First-principles data

amorphous gallium zinc oxide with an atomic Ga:Zn ratio of 1:5, Zn atom (bonded to 3 O; to 4 O without the defect; 2.60 Å from the defect) at an O vacancy (charge +2; the missing O was bonded to 2 Ga and 1 Zn; nearest metals Ga at 2.1 Å, Zn at 2.6 Å, Zn at 3.0 Å, Ga at 3.3 Å and Zn at 3.4 Å) | r2SCAN meta-GGA (remark: such values missed their lab check; a learned potential made the glass) | nuclear quadrupole coupling constant C_Q of ⁶⁷Zn 49.1 MHz | quadrupolar asymmetry parameter ηQ 0.48
amorphous indium zinc oxide with an atomic In:Zn ratio of 1:2, Zn atom (bonded to 4 O at 1.95 to 2.02 Å), defect-free quenched configuration #6 | r²SCAN with semicore states (remark: such values missed their lab check; a learned potential made the glass) | nuclear quadrupole coupling constant C_Q of ⁶⁷Zn -15.5 MHz
amorphous indium zinc oxide with an atomic In:Zn ratio of 1:5, Zn atom (bonded to 5 O; 2.72 Å from the defect) at interstitial H (charge -1; as H on metal; nearest metals Zn at 1.7 Å, In at 1.9 Å, Zn at 2.7 Å, Zn at 2.8 Å and Zn at 3.0 Å) | r2SCAN meta-GGA (remark: such values missed their lab check; a learned potential made the glass; usually not the lowest form at this charge; includes a lasting rearrangement of the glass) | nuclear quadrupole coupling constant C_Q of ⁶⁷Zn 15.8 MHz | quadrupolar asymmetry parameter ηQ 0.29
amorphous indium zinc oxide with an atomic In:Zn ratio of 1:3, Zn atom (bonded to 4 O; 2.87 Å from the defect) (the lower in coupling of 2 such) at an O vacancy (charge +2; the missing O was bonded to 2 In and 2 Zn; nearest metals In at 2.4 Å, In at 2.5 Å, Zn at 2.5 Å, Zn at 2.9 Å and Zn at 2.9 Å) | LAK on r²SCAN geometries (remark: such values missed their lab check; a learned potential made the glass) | nuclear quadrupole coupling constant C_Q of ⁶⁷Zn -14.8 MHz
amorphous gallium zinc oxide with an atomic Ga:Zn ratio of 1:1, Zn atom (bonded to 4 O; 2.23 Å from the defect) at interstitial H (charge -1; as a hydroxyl; nearest metals Zn at 2.2 Å, Ga at 2.5 Å, Zn at 2.5 Å, Zn at 2.7 Å and Ga at 3.0 Å) | r2SCAN meta-GGA (remark: such values missed their lab check; a learned potential made the glass; metals trap two of the electrons) | nuclear quadrupole coupling constant C_Q of ⁶⁷Zn 18.6 MHz | quadrupolar asymmetry parameter ηQ 0.65